Compound, System, Theory, Remark, Mean length of the bonds involved in the stretch [Å]
low-cristobalite SiO2(101) (single-silanol coverage: 4.9 nm⁻²), "band of the O-H stretch of OH bonded to Si (one mode per cell) at the reacting site after the step O-HfI3* + H2O → O-HfI2(OH)* + HI (earlier: HfI4 binds at O-H and loses I as HI), 1.6 nm² cell", rev-vdW-DF2, the product may have lower forms, 0.973